Calculated properties

HSE06 run on Y₈Ge₅S (space group I4̄, no. 82), Sb_{Ge} center (site 2 of 2), 1 out of 10 finished: energy of substitution = -0.34 eV